Calculated properties

ordered Ta5Mo0.5W0.5 (space group No. 12) (+0.75% biaxial strain in the (001) plane) was studied in EAM (force field), where its lowest zone-center optical phonon frequency (negative if imaginary) equals 72.25 cm⁻¹. Within PBEsol, LaSrPdAg (space group Amm2) is found to have a lowest zone-center optical phonon frequency (negative if imaginary) of 75.11 cm⁻¹, a dimensionless electron–phonon coupling λel-ph of 0.387 and an electron mean free path λ (300 K) of 5.188 nm. Within AM05, rock-salt ZrN (-1.6% biaxial strain in the (111) plane) is found to have a lowest zone-center optical phonon frequency (negative if imaginary) of 512.5 cm⁻¹. TaLuSe4 (space group No. 13) (-3% uniaxial strain along [010]) was studied in HSE06, where its lowest zone-center optical phonon frequency (negative if imaginary) equals 50.55 cm⁻¹. Al6Cu2YLa (space group No. 38) (on the lattice of LaYCu2In6) was studied in MACE-MPA-0 (machine-learned potential), where its lowest zone-center optical phonon frequency (negative if imaginary) equals 53.02 cm⁻¹. ordered K0.75Rb0.25Cl (space group No. 65) was studied in r2SCAN, where its lowest zone-center optical phonon frequency (negative if imaginary) equals 52.06 cm⁻¹, its average high-frequency dielectric constant equals 2.248 and its long-wavelength refractive index n∞ averaged over polarisation directions equals 1.499. Within PET-OMat-S (machine-learned potential), Al2Co3V (space group No. 123) (+2.4% uniaxial strain along [001]) is found to have a lowest zone-center optical phonon frequency (negative if imaginary) of 144.5 cm⁻¹. ZnHfO3 (space group R3c) (-0.75% uniaxial strain along [1-100]) was studied in PBEsol, where its lowest zone-center optical phonon frequency (negative if imaginary) equals 79.93 cm⁻¹, its average high-frequency dielectric constant equals 4.827 and its long-wavelength refractive index n∞ averaged over polarisation directions equals 2.197. Within r2SCAN, CsFeF6 (space group R-3m) is found to have a lowest zone-center optical phonon frequency (negative if imaginary) of -37.46 cm⁻¹. BiSbSe3 (space group P21/m) was studied in HSE06, where its lowest zone-center optical phonon frequency (negative if imaginary) equals -26.40 cm⁻¹. Ga2FeTe4 (space group No. 111) (-3.6% uniaxial strain along [001]) was studied in PET-OMat-S (machine-learned potential) (remark: not the ground state), where its lowest zone-center optical phonon frequency (negative if imaginary) equals 55.75 cm⁻¹. IrHfSi2 (space group No. 31) was studied in HSE06, where its lowest zone-center optical phonon frequency (negative if imaginary) equals 76.85 cm⁻¹.